Simulation summary

PET-OMAD-S (machine-learned potential) run on SrLaAg10 in Pmmm, Au substituting for Ag (site 2 of 5), 1 in 20 finished: substitution energy = -0.41 eV
r²SCAN run on CaIrO3 in P6_322, Pt dopant on an Ir site, 1 in 6 finished: substitution energy = 0.59 eV
AM05 run on Li2MgGeTe4 in I-4, I dopant on a Te site, 1 in 16 (remark: doubtful: it includes the strain energy of another functional's geometry) finished: substitution energy = -0.08 eV
r2SCAN+rVV10 run on CsCl-type RuSi in Pm-3m, Li dopant on a Si site, 1 in 16 (remark: doubtful) finished: substitution energy = -0.52 eV
LDA run on K2SiAs2 in Ibam, Al substituting for Si, 1 in 10 finished: substitution energy = -0.21 eV
PET-MAD-S 1.6 (machine-learned potential) run on ordered Si0.5Ge0.5 in Pmmn, Al dopant on a Si site, 1 in 16 finished: substitution energy = 0.34 eV
MACE-MPA-0+D3(BJ) (machine-learned potential) run on Ga4Al4TeSe7 in P3m1, Hg dopant on a Ga site (site 2 of 4), 1 in 16 finished: substitution energy = 1.21 eV
TM run on In2Bi2Se5 in P-3m1, Pb dopant on an In site, 1 in 14 (remark: doubtful: it includes the strain energy of another functional's geometry) finished: substitution energy = -0.23 eV
GGA-PBEsol run on Ag2InBSe4 in I-4, Tl dopant on an In site, 1 in 4 finished: substitution energy = 0.87 eV
LAK run on Cs2AgBiBr6 in I4/mmm, I dopant on a Br site, 1 in 18 (remark: doubtful: it includes the strain energy of another functional's geometry) finished: substitution energy = 0.58 eV
PET-OMat-S (machine-learned potential) run on D019 Mn3Ge, Zn dopant on a Ge site, 1 in 6 finished: substitution energy = 0.82 eV
GGA-PBEsol run on TiNb4WC4 in P-1, Hf dopant on a Ti site, 1 in 4 finished: substitution energy = 0.26 eV
BLYP run on fluorite-type PtIn2, Si dopant on an In site, 1 in 16 (remark: doubtful: it includes the strain energy of another functional's geometry) finished: substitution energy = 0.55 eV
PET-OMat-S+D3(BJ) (machine-learned potential) run on Ga2AlPSb2 in Cm, Te dopant on a Sb site, 1 in 10 finished: substitution energy = -0.13 eV
r²SCAN run on ZrSn2S3Se3 in P3m1, Cl substituting for S (site 3 of 3), 1 in 12 (remark: doubtful: it includes the strain energy of another functional's geometry) finished: substitution energy = -0.29 eV
GGA-PBEsol run on TiAl2 in I4_1/amd, Co dopant on a Ti site, 1 in 8 finished: substitution energy = 1.14 eV
PET-MAD-S 1.6 (machine-learned potential) run on RbK3Au2P2 in Pm, Cs dopant on a K site (site 2 of 3), 1 in 12 finished: substitution energy = 0.15 eV
r²SCAN run on Ta5Mo3 in C2/m, Ti dopant on a Ta site (site 3 of 3), 1 in 15 finished: substitution energy = 0.19 eV
GGA-PBEsol run on SnGe2Si4 in P1, Sb substituting for Sn (next to 1 Ge, 1 Si and 2 Sn), 1 in 4 finished: substitution energy = 0.43 eV
SevenNet-l3i5 (machine-learned potential) run on Ti5Se4 in I4/m, Ce substituting for Ti (12-fold site), 1 in 15 finished: substitution energy = 1.16 eV
r2SCAN+D3(BJ)-ATM run on Nb4AlC2P in P-6m2, Si dopant on an Al site, 1 in 4 finished: substitution energy = 0.06 eV
SCAN+rVV10 run on CaF2-type CoSi2, Ti dopant on a Si site, 1 in 16 (remark: doubtful: it includes the strain energy of another functional's geometry) finished: substitution energy = -0.21 eV
GGA-PBEsol run on ordered Zr3In0.5Al0.5 in Pm-3, Ga dopant on an Al site, 1 in 4 finished: substitution energy = -0.27 eV
PET-OMAD-S (machine-learned potential) run on Mo2Co2Ni3Si8 in R3m, As dopant on a Si site (site 6 of 8), 1 in 24 finished: substitution energy = 0.36 eV